Simulation summary

Ni5Al3 (Cmmm), top-surface normal (101), J ∥ [010], single crystal, p = 0, b > a setting by r2SCAN + a Boltzmann size-effect model (remark: not checked against measurements; its bulk resistivity comes from a calculation that missed its lab check) -> thin-film resistivity at 295 K and 5 nm thickness 37.6 μΩ-cm, thin-film resistivity at 295 K and 10 nm thickness 28.4 μΩ-cm, thin-film resistivity at 295 K and 20 nm thickness 23.4 μΩ-cm
wurtzite AlN (P63mc), B on N's site, charge -2, no free-carrier scattering, 1e20 defects/cm³, averaged over directions by r2SCAN + T-matrix and Boltzmann transport (remark: this method missed its lab check on dopants that give free carriers; the defect's scattering is probably a little low; the change in the bonds probably reaches beyond the atoms calculated) -> κ_L (300 K, boundary MFP 20 nm) 30.2 W m-1 K-1, κ_L (300 K, boundary MFP 100 nm) 67.8 W m-1 K-1, κ_L (300 K, boundary MFP 1000 nm) 121 W m-1 K-1
bond scission of adsorbed CH3CH2C(O)CHCHCHCH that gives CH3CH2C(O)CCHCHCH* and H* on cobalt (0001) by optB88-vdW//rev-vdW-DF2 (remark: the same calculation in rev-vdW-DF2 missed its lab check) -> activation energy (E_a) relative to the adsorbed reactant state 0.70 eV
Cu (Fm-3m), interstitial F, another low site, F next to 4 Cu, 1.55 Å from the nearest ideal Cu site by r2SCAN -> closest F-Cu contact 1.93 Å